First-principles data

r2SCAN+rVV10 shifted to the HSE06 gap predicts that Tl2RuCl6 (space group I4/mmm) has a static refractive index n(0) of 2.25, an electronic contribution to the dielectric constant of 5.07, an index of refraction at 589 nm of 2.54, a zero-frequency electronic birefringence Δn(0) of 0.116, an optical birefringence at 589 nm of 0.225 and a direct absorption onset at α = 1 μm⁻¹ of 1.58 eV.
DFT-r2SCAN predicts that Pt5PbSi (space group P4/mmm) has a N_5d(EF) of Pt in states/(eV·Pt atom) of 0.16, a N_6s(EF) of Pb in states/(eV·Pb atom) of 0.034, a N_6p(EF) of Pb in states/(eV·Pb atom) of 0.13 and a N_3p(EF) of Si in states/(eV·Si atom) of 0.038.
r2SCAN shifted to the HSE06 gap predicts that rhombohedral Eu3Zn2Sb3O14 (space group R-3m) has a real part of the refractive index at 589 nm with the electric field perpendicular to c of 2.01 and a refractive index nc at 589 nm of 2.00.
DFT-r2SCAN gives orthorhombic V11Al (space group Immm) an E_f of -0.08 eV per atom.
DFT-r2SCAN predicts that cubic HfRhIrIn (space group F-43m) has an on-site magnetic moment m_Rh of 0.26 μB and an on-site magnetic moment m_Ir of 0.15 μB.
DFT-r2SCAN predicts that monoclinic ScAm2TaO6 (space group P2_1/c) has an electric field gradient Vzz at Sc of 0.51 ×10²¹ V/m², a ηQ(Sc) of 0.23, a modulus of the scandium nuclear quadrupole coupling e²Qq/h of 2.71 MHz, a position of the highest-frequency peak in the scandium NQR spectrum of 0.578 MHz, an electric field gradient Vzz at Ta of -4.24 ×10²¹ V/m² and a ηQ(Ta) of 0.65.
r2SCAN+rVV10 gives tetragonal Ba2CuTe2F2 (space group P-4m2) a density of states at the Fermi energy including spin-orbit interaction of 0.38 per eV per atom.
DFT-r2SCAN predicts that monoclinic KMn(CN)3 (space group P2_1/c) has a bulk-to-shear modulus ratio of 2.14, a longitudinal elastic wave velocity (vl) of 4.34 km/s, a S-wave velocity VS of 2.33 km/s, a mean sound velocity vm of 2.60 km/s, a Debye temperature TD of 309 K and a minimum lattice contribution to the thermal conductivity of 0.80 W m⁻¹ K⁻¹.